r²SCAN ΔSCF on r²SCAN+rVV10 geometries run on monoclinic HfO2(001) after amination, with bridge-bonded NH2 at 3.8 nm⁻² and bridge-bonded OH at 3.8 nm⁻², O atom (bonded to H and O, and to Hf of the surface) of intact adsorbed H2O2, coverage = 0.95/nm2 (remark: its lab check passed, but had no case like this; the surface is metastable, as it has a lower form; less sure, as electrons probably drifted into a level that the hole pulls down) finished: E_B(O 1s) (adsorbate-free surface E_vac = 0, calibrated to one experimental line) = 538.70 eV, XPS chemical shift of O 1s from the substrate component = 3.99 eV, O 1s core-level shift from the substrate line (final-state part only) = 1.00 eV
HSE06 ΔSCF on r²SCAN+rVV10 geometries run on amorphous InGaZnO4 with 6.9 OH per nm², O atom (in C2H7O3Sn; bonded to C and Sn, and to Zn of the surface; accepting an H bond from O) of the adsorbed product of the step O-Sn(OMe)3* + H2O → O-Sn(OH)(OMe)2* + MeOH (earlier: Sn(OMe)4 monomer binds at O-H and loses OMe as MeOH), coverage 0.86 per nm² (remark: its lab check passed, but had no case like this; one small patch, and a learned potential made the glass; the surface is metastable, as it has a lower form; the product may have lower forms) finished: E_B(O 1s) (adsorbate-free surface E_vac = 0, calibrated to one experimental line) = 536.59 eV, XPS chemical shift of O 1s from the substrate component = 2.05 eV